Compound & Symmetry & System & Functional & Remark & Result \\
\hline
a-InGaZnO (In:Ga:Zn = 4:2:3) & - & O atom (bonded to 2 In and 1 Ga; 2.78 Å from the defect) at an O vacancy holding one H (charge +1; as H on metal; the missing O was bonded to 3 In and 1 Zn; nearest metals In at 1.9 Å, Zn at 2.0 Å, In at 2.5 Å, In at 3.1 Å and Zn at 3.5 Å) & HSE06 on r2SCAN geometries & such values missed their lab check; a learned potential made the glass & quadrupole coupling C_Q of ¹⁷O 4.38 MHz \\
3C-SiC & - & P interstitial (P$_\text{i}$), N$_{defect}$ = 1e20 cm^-3, charge state +5, free-carrier scattering omitted & HSE06 (partly with r2SCAN force constants) + T-matrix and Boltzmann transport & the same calculation in r2SCAN missed its lab check on dopants that give free carriers; the defect's scattering is probably a little low; may not be converged in the phonon mesh & lattice thermal conductivity at 300 K (free paths limited by boundaries to 20 nm) 26.5 W/(m K); lattice thermal conductivity at 300 K (free paths limited by boundaries to 100 nm) 57.2 W/(m K); lattice thermal conductivity at 300 K (free paths limited by boundaries to 1000 nm) 119 W/(m K) \\
In$_2$O$_3$(111) (bixbyite, Ia-3, clean surface) & - & etch step CHF3(g) → CHF2 (on 1 O) + F (on 2 In) (CHF3 breaking its C-F bond), periodic slab with a lateral area of 1.78 nm² & r2SCAN+rVV10 & not checked against measurements & adsorption energy before reaction (negative if bound) -0.63 eV; reaction energy (from the separated reactants to the product) -2.26 eV \\
NaCl-type GaN with In substituting 16.7% of the cations & - & cell and ions relaxed to zero stress, single Ga$_{40}$In$_8$N$_{48}$ SQS cell & LDA & the same calculation in r2SCAN+rVV10 missed its lab check & energy relative to the wurtzite phase 818.9 meV per formula unit \\
rutile SnO$_2$ & P4$_2$/mnm & Mn interstitial (Mn$_\text{i}$) & DD-RSH-CAM & a lower state may be missing; this method missed its lab check on levels & zero phonon line (hole capture at charge +2) 2.56 eV; relaxation energy (hole capture at charge +2) 1.43 eV; mean phonon energy (hole capture at charge +2) 68 meV; lower bound on the Huang Rhys factor (hole capture at charge +2) 21.0; classical barrier to nonradiative capture (hole capture at charge +2) 0.22 eV; emission peak if radiative (hole capture at charge +2) 1.13 eV \\
Cl substituting for Ir at the metastable form of the coincidence interface of IrAl(110) with O-terminated α-quartz SiO2(0001) & - & solute at its lowest-energy site, one per 1.27 nm², with SiO$_2$ strained 1.4% and -0.6% to fit a 10:6 surface-cell match at 0° rotation & r2SCAN & an idealized interface, with no sites tried inside the SiO2; the partner has distorted; the clean interface may be only metastable; the host has moments that may be an artifact & shortest Cl-Ir distance from the solute 2.39 Å; shortest Cl-O distance from the solute 3.03 Å; shortest Cl-Al distance from the solute 3.24 Å; shortest Cl-Si distance from the solute 3.30 Å; Bader charge of the Cl solute -0.45 e; Voronoi volume of the Cl solute 21.2 Å³ \\
perovskite SrTiO$_3$:Zn (1 Zn_Sr per 4 f.u.) & - & stress-free, space group Pm, pseudocubic axes a ≤ b ≤ c & LDA & not checked against measurements; the cell is polar, so this may be a frozen ferroelectric's response; omits the quantum motion that keeps real SrTiO3 non-polar; includes local shifts around the defects & ionic polarization from formal charges 39.2 μC/cm² \\
aqueous species Cu(H$_2$PO$_4$)(H$_2$O)$_5$⁺ & - & octahedral, doublet, ligand bound by 1 phosphoryl O, protonated at phosphoryl O ×2; ligand, in any protonation state: phosphate & B3LYP-D4/C-PCM with no outer waters & - & O-H bond length of the most positive H 0.973 Å; zero-point energy 424.8 kJ/mol; coordination number of Cu 6 \\
gas-phase dissociative ionization e⁻ + Hf(CH2tBu)Cl3 → Hf(CH2tBu)Cl2⁺ (rearranged) + Cl + 2 e⁻ & - & - & ωB97M-V//ωB97X-D3(BJ) & not checked against measurements & thermochemical threshold energy at 0 K 11.54 eV \\
CoSi2 & Fm-3m & Fe on Si's site & r2SCAN & - & relaxation volume (192-site supercell) 1.1 Å³; distance from the defect atom to the nearest Co atom 2.29 Å; Bader charge of the Fe defect atom 0.48 e; local magnetic moment of the Fe defect atom along the cell's 2.53 μB \\
fourth transition state in the aqueous cleavage of the Si-N bond of Si(NH2)2F-NHSiH3 (a cluster model of silicon nitride) by acetic acid & - & 3 further explicit waters, etchant at 1 mol/L, associative path; at this point: Si-O forms & ωB97M-V/SMD//B3LYP-D4 & - & Si-N Wiberg bond order (bond to the leaving group) 0.69; intrinsic atomic orbital charge on the central Si 1.81 e; intrinsic atomic orbital charge on the leaving N -1.21 e; Si-O Wiberg bond order (forming bond) 0.22 \\
the reaction CH3CHC* → CH2CHC* + H* on Si-terminated Mo3Si(110) & - & - & rev-vdW-DF2 & not checked against measurements & reaction energy (each species adsorbed separately) 0.28 eV \\
an isolated pair of neutral Sc and Ag atoms & - & lowest electronic state found, spin-unrestricted & scalar-relativistic r2SCAN & - & net number of unpaired spins (0.25 Å apart) 0.00; net number of unpaired spins (0.3 Å apart) 0.00; net number of unpaired spins (0.35 Å apart) 0.00; net number of unpaired spins (0.4 Å apart) 0.00; net number of unpaired spins (0.45 Å apart) 0.00; net number of unpaired spins (0.5 Å apart) 2 \\
α-AlF3(01-12) at its fivefold site & - & reaction Al* + en(g) → Al(en)* (en = ethylenediamine) at a top Al atom (originally bonded to 5 F), 1.92 nm² cell & rev-vdW-DF2//r2SCAN+rVV10 & not checked against measurements & reaction energy of the ligand's uptake -3.02 eV \\
InGaZnO$_4$ in the amorphous state & - & O atom (bonded to 2 In and 1 Zn; 3.94 Å from the defect) at an O vacancy (charge +2; the missing O was bonded to 2 In and 1 Zn; nearest metals In at 1.9 Å, In at 2.3 Å, Zn at 2.4 Å, Ga at 3.4 Å and Ga at 3.5 Å) & HSE06 on r2SCAN geometries & such values missed their lab check; a learned potential made the glass; includes a lasting rearrangement of the glass & quadrupole coupling C_Q of ¹⁷O 4.09 MHz \\
vacuum-separated HfO$_2$ (-111) slab containing 5 cation layers and constructed from the monoclinic structure (space group P21/c) & - & adsorbate density 6 H$_2$O/44 Å² on each face & LDA on r2SCAN+rVV10 geometries & not checked against measurements; some molecules are loosely bound and turn easily; sensitive to the arrangement of H & magnitude of the difference between its faces' vacuum levels 0.01 eV \\
neutral Be atom interacting with a neutral Hg atom in vacuum & - & lowest-lying state found, measured from the free-atom dissociation limit & scalar-relativistic CCSD(T) & not checked against measurements & interaction energy (0.15 Å apart) 9239.6 eV; interaction energy (0.2 Å apart) 5121.6 eV; interaction energy (0.3 Å apart) 2090.7 eV; interaction energy (0.35 Å apart) 1431.4 eV; interaction energy (0.4 Å apart) 1005.1 eV; interaction energy (0.45 Å apart) 724.5 eV \\
HfCl4 adsorbed on hydroxylated wurtzite ZnO(0001), with 5.6 bridging OH per nm² & - & coverage 0.92 per nm², intact & rev-vdW-DF2//r2SCAN+rVV10 & not checked against measurements; the slab has an unscreened polarization field; a bond of the surface opens & adsorption energy (negative if bound) -3.35 eV \\
Si3N4 & P63/m & β-Si3N4-type structure & PBEsol & - & lattice constant a 7.629 Å; lattice constant c 2.911 Å \\
clean Pt(111) surface & - & one impact of a neutral 6.8 eV Xe atom, projectile launched 30° from the normal, aimed to miss one top-layer platinum atom by 0.68 Å and another by 1.95 Å, 0 K substrate, depths taken from the highest host atom, negative above it & r2SCAN molecular dynamics & one trajectory, not a mean & kinetic energy of the slab (at 132.2 fs) 2.47 eV; kinetic energy of the slab (at 168.2 fs) 2.35 eV; kinetic energy of the slab (at 204.2 fs) 1.67 eV; kinetic energy of the slab (at 240.2 fs) 1.60 eV; kinetic energy of the slab (at 276.2 fs) 1.66 eV; kinetic energy of the slab (at 312.2 fs) 1.95 eV \\
TiN(111), with a full layer of O in the places of the next N, and H on one O in three & - & bis(ethylcyclopentadienyl)ruthenium adsorbed, 0.93 nm² cell & r2SCAN+rVV10 & crowded by its periodic images & change in the cell's dipole moment on adsorption (positive if its positive end points outward) 0.05 e Å; change in work function on adsorption -0.11 eV; zero-point correction to the adsorption energy 0.03 eV; harmonic entropy of adsorption (250 °C, 1 bar) -187 J/(mol K) \\
baddeleyite (ZrO$_2$) & - & substitutional Ni impurity at the Zr site (NiZr), ground-state structure at each charge state q & DD-r2SCAN & not checked against measurements & relaxation volume (charge -2, Fermi level at the valence band top) 2.6 Å³; relaxation volume (charge -2, Fermi level at the conduction band bottom) 2.0 Å³ \\
AlAs & - & substitutional F impurity at the As site (FAs), relaxed off-site F configuration, +2 charge state & r2SCAN & - & displacement of F from the lattice site 0.94 Å \\
a-InGaZnO (In:Ga:Zn = 3:2:1) & - & In atom (bonded to 6 O; 2.44 Å from the defect) at an O vacancy (charge +2; the missing O was bonded to 2 In and 1 Ga; nearest metals In at 2.0 Å, In at 2.4 Å, Ga at 2.6 Å, Ga at 3.0 Å and Ga at 3.4 Å) & r2SCAN & not checked against measurements; a learned potential made the glass; without the cell's charged background, about 0.2 eV higher per unit of positive charge; with the core hole its sign may differ & initial-state In 1s binding-energy shift (relative to its element's mean in the defect-free film) 0.03 eV; initial-state In 1s binding-energy shift (relative to the same atom without the defect) 0.03 eV \\